| crystal | symmetry | case | method | remark | result |
|---|---|---|---|---|---|
| KO₂Yb | R3̄m | - | DFT-PBEsol | 4f levels left out | harmonic average of the effective mass of holes over crystal directions 0.905 m_e |
| Be₂BiP₃Si₂ | C2 | - | DFT-r2SCAN | - | incompressibility 84 GPa |
| CaO₃Tl | Pm3̄m | - | optB88-vdW | - | V/N 15.5 Å^3/atom |
| MoW2Se3Te3 | P3m1 | - | SG4 | - | mean density of states in a window of roughly ±0.2 eV centred on EF 0.363 states/eV per atom |
| ordered BeSiP₁.₅As₀.₅ | C2 | - | PET-OMAD-S (machine-learned potential) | - | G_VRH 59.40 GPa; Young's modulus (Voigt–Reuss–Hill average) 145.8 GPa; Poisson's ratio (Voigt–Reuss–Hill average) 0.228; polycrystalline P-wave velocity 7.553 km/s; transverse wave speed cT in a polycrystalline solid 4.485 km/s; θD^el 574.9 K |
| Pt₃Si₃Ti₂Zr | P3m1 | - | DFT-PBEsol | - | V/N 17.3 Å^3/atom |
| CdCu₂Se₂SiTe₂ | Fmm2 | - | SG4 | - | incompressibility 62 GPa |
| Co7Si | Fm-3m | - | DFT-r2SCAN | - | formation energy -0.10 eV/atom |
| LiLa2FeO6 | R-3 | - | mBJ | not the ground state | net magnetization 0.30 μB per atom |
| CrMoV₄ | Cmmm | - | DFT-PBEsol | - | mean density of states in a window of roughly ±0.2 eV centred on EF 1.141 states/eV per atom; G_VRH 60.64 GPa; Young's modulus (Voigt–Reuss–Hill average) 166.8 GPa; Poisson's ratio (Voigt–Reuss–Hill average) 0.375; polycrystalline P-wave velocity 6.368 km/s; transverse wave speed cT in a polycrystalline solid 2.845 km/s |
| strontium orthovanadate | R3̄m | -1% biaxial strain in the (10-10) plane | DFT-PBEsol | doubtful | harmonic average of the effective mass of holes over crystal directions 2.003 m_e |
| ordered Si₀.₅Ge₀.₅SbSe₃ | R3̄ | R-3 order with 100% unlike pairs | HSE06+D3 | - | ΔE relative to the R3 configuration 0.031 meV per atom |
| CoFe₄Sb₄ | I4/m | - | DFT-PBEsol | - | mean density of states in a window of roughly ±0.2 eV centred on EF 1.110 states/eV per atom; spin polarization near the Fermi level -33.60 %; largest local magnetic moment (spin contribution) 1.852 Bohr magnetons |
| HfZr3Ti3Ga | P3m1 | - | DFT-PBEsol | - | V/N 19.1 Å^3/atom |
| triiron boride | I4̄2m | - | MACE-MPA-0 (machine-learned potential) | - | V/N 9.7 Å^3/atom |
| H₂SSr₂ | P3̄m1 | - | SG4 | without LO-TO splitting | maximum zone-center phonon frequency (no LO-TO splitting) 857 1/cm |